DFT results

r²SCAN gives BaNi2Ge2 (Pnma) a smallest principal plasma frequency of 2.00 eV, a largest principal plasma frequency of 2.98 eV, a root mean square Fermi velocity of 3.40 10⁵ m/s, a resistivity–MFP product of 34.6 10⁻¹⁶ Ω m², a minimum ρλ over the transport axes of 27.4 10⁻¹⁶ Ω m² and a resistivity–mean free path product along the least favorable axis of 43.1 10⁻¹⁶ Ω m².
r²SCAN gives LaRh2Si2 (I4/mmm) a smallest principal plasma frequency of 3.45 eV, a largest principal plasma frequency of 5.07 eV, a root mean square Fermi velocity of 4.70 10⁵ m/s, a resistivity–MFP product of 15.8 10⁻¹⁶ Ω m², a minimum ρλ over the transport axes of 11.0 10⁻¹⁶ Ω m² and a resistivity–mean free path product along the least favorable axis of 20.3 10⁻¹⁶ Ω m².